Computed values

Q: What does PBEsol (partly with r2SCAN force constants) + T-matrix and Boltzmann transport give for substitutional Sb on the P site in zinc-blende aluminum phosphide (neutral, 1e20 defects/cm³) (remark: the same calculation in r2SCAN missed its lab check)?
A: The lattice thermal conductivity at 200 K is 53.8 W/(m K), the lattice thermal conductivity at 400 K is 29.9 W/(m K) and the lattice thermal conductivity at 600 K is 20.8 W/(m K).

Task: estimate the HSE06 (partly with r2SCAN force constants) + T-matrix and Boltzmann transport result for interstitial Cu in bixbyite indium oxide (charge +1, no free-carrier scattering, 1e20 defects/cm³) (remark: the same calculation in r2SCAN missed its lab check on dopants that give free carriers; the defect's scattering is probably a little low).
Answer: lattice thermal conductivity at 200 K 11.1 W/(m K), lattice thermal conductivity at 400 K 6.42 W/(m K) and lattice thermal conductivity at 600 K 4.78 W/(m K)

Task: estimate the HSE06 (partly with r2SCAN force constants) + T-matrix and Boltzmann transport result for the O vacancy in rhombohedral ZnInGaO4 (indium gallium zinc oxide) [R3m, rhombohedral] (ordered model, (3 Ga + 1 Zn)-coordinated O site, neutral, 1e20 defects/cm³, averaged over directions) (remark: the same calculation in r2SCAN missed its lab check; the real, disordered material conducts heat much less well; a lower structure may have been missed; this charge state may not be the stable one).
Answer: lattice thermal conductivity at 200 K 35.4 W/(m K), lattice thermal conductivity at 400 K 15.7 W/(m K) and lattice thermal conductivity at 600 K 10.2 W/(m K)

Task: estimate the PBEsol (partly with r2SCAN force constants) + T-matrix and Boltzmann transport result for interstitial Si in cubic boron arsenide (charge +2, no free-carrier scattering, 1e20 defects/cm³) (remark: the same calculation in r2SCAN missed its lab check on dopants that give free carriers; from a small supercell, whose images affect the defect strongly).
Answer: lattice thermal conductivity at 200 K 201 W/(m K), lattice thermal conductivity at 400 K 106 W/(m K) and lattice thermal conductivity at 600 K 79.8 W/(m K)